At the r2SCAN level, Be9Nb2Hf in R-3m shows an absorption cross section per unit volume of a small sphere in water from 400 to 700 nm of 14 μm²/μm³ and an absorption cross section per unit volume of a small sphere in water from 700 to 1350 nm of 4.7 μm²/μm³.

At the r2SCAN level, InCuPtMg in F-43m shows an absorption cross section per unit volume of a small sphere in water from 400 to 700 nm of 22 μm²/μm³ and an absorption cross section per unit volume of a small sphere in water from 700 to 1350 nm of 2.4 μm²/μm³.

According to r2SCAN, Ga3Pd2Ca2 in C2/m has an absorption cross section per unit volume of a small sphere in water from 400 to 700 nm of 23 μm²/μm³ and an absorption cross section per unit volume of a small sphere in water from 700 to 1350 nm of 6.5 μm²/μm³.

According to r2SCAN, SnMoHf in I4mm has an absorption cross section per unit volume of a small sphere in water from 400 to 700 nm of 8.7 μm²/μm³ and an absorption cross section per unit volume of a small sphere in water from 700 to 1350 nm of 2.6 μm²/μm³.

At the r2SCAN level, LaMgFeAl2 in P4/mmm shows an absorption cross section per unit volume of a small sphere in water from 400 to 700 nm of 14 μm²/μm³ and an absorption cross section per unit volume of a small sphere in water from 700 to 1350 nm of 5.6 μm²/μm³.

At the r2SCAN level, Si7C in P-43m shows an absorption cross section per unit volume of a small sphere in water from 400 to 700 nm of 1.7 μm²/μm³ and an absorption cross section per unit volume of a small sphere in water from 700 to 1350 nm of 0.92 μm²/μm³.

At the r2SCAN level, Sr3Pd7Ag2 in R-3m shows an absorption cross section per unit volume of a small sphere in water from 400 to 700 nm of 20 μm²/μm³ and an absorption cross section per unit volume of a small sphere in water from 700 to 1350 nm of 4.6 μm²/μm³.

According to r2SCAN, PdNbZrHf in P4mm has an absorption cross section per unit volume of a small sphere in water from 400 to 700 nm of 17 μm²/μm³ and an absorption cross section per unit volume of a small sphere in water from 700 to 1350 nm of 4.1 μm²/μm³.

At the r2SCAN+rVV10 level, Y2CaTe3 in P-3m1 shows an absorption cross section per unit volume of a small sphere in water from 400 to 700 nm of 15 μm²/μm³ and an absorption cross section per unit volume of a small sphere in water from 700 to 1350 nm of 21 μm²/μm³.

According to r2SCAN, PdCu2Ag in Fm-3m has an absorption cross section per unit volume of a small sphere in water from 400 to 700 nm of 24 μm²/μm³ and an absorption cross section per unit volume of a small sphere in water from 700 to 1350 nm of 4.8 μm²/μm³.

According to r2SCAN, Ga5Zn2Ag5 in C2/m has an absorption cross section per unit volume of a small sphere in water from 400 to 700 nm of 9.7 μm²/μm³ and an absorption cross section per unit volume of a small sphere in water from 700 to 1350 nm of 2.3 μm²/μm³.

At the r2SCAN level, Zn3Pd5La2 in Ibam shows an absorption cross section per unit volume of a small sphere in water from 400 to 700 nm of 17 μm²/μm³ and an absorption cross section per unit volume of a small sphere in water from 700 to 1350 nm of 5.8 μm²/μm³.